DFT results

MgPt2ZnSn2 [I-42d] was studied in r2SCAN+rVV10, for the best-conducting or the mean polarisation, where its energy of the first plasmon for the polarisation of highest conductivity or averaged over polarisations equals 15.07 eV.
Within r2SCAN, for the best-conducting or the mean polarisation, MgTi5N6 [C2/m] (remark: above a zero of ε1 at 2.31 eV that is too damped to count) is found to have an energy of the first plasmon for the polarisation of highest conductivity or averaged over polarisations of 12.01 eV.
BaCu2Sb2 [I4/mmm] was studied in r2SCAN+rVV10, for the best-conducting or the mean polarisation, where its energy of the first plasmon for the polarisation of highest conductivity or averaged over polarisations equals 12.60 eV.
Within r2SCAN, for the best-conducting or the mean polarisation, Sr2Ti2O5 [P42/mmc] (wavelength: 633, thickness: 10) is found to have an energy of the first plasmon for the polarisation of highest conductivity or averaged over polarisations of 1.81 eV.
Within r2SCAN, for the best-conducting or the mean polarisation, half-Heusler MgAuSn [F-43m] is found to have an energy of the first plasmon for the polarisation of highest conductivity or averaged over polarisations of 2.13 eV.
Within r2SCAN, for the best-conducting or the mean polarisation, Ba2PdGe3 [P6/mmm] (remark: above a zero of ε1 at 0.51 eV that is too damped to count) is found to have an energy of the first plasmon for the polarisation of highest conductivity or averaged over polarisations of 11.28 eV.
Within r2SCAN, for the best-conducting or the mean polarisation, CsRbAu [Cmcm] (remark: above a zero of ε1 at 1.36 eV that is too damped to count) is found to have an energy of the first plasmon for the polarisation of highest conductivity or averaged over polarisations of 4.46 eV.
Nb6PtAl [Pm-3] was studied in r2SCAN, for the best-conducting or the mean polarisation, where its energy of the first plasmon for the polarisation of highest conductivity or averaged over polarisations equals 21.07 eV.